Calculated properties

When trigonal Al2In4PAs5 in P3m1, no. 156 is calculated with DFT (PBEsol), the minimum optical phonon frequency ω_min at the Γ point (imaginary modes negative) is 31.54 cm-1. When orthorhombic AlGaPAs in Pmm2, no. 25 is calculated with DFT (PBEsol), the minimum optical phonon frequency ω_min at the Γ point (imaginary modes negative) is 92.82 cm-1, the average high-frequency dielectric constant is 10.42 and the isotropically averaged refractive index n(λ → ∞) is 3.227.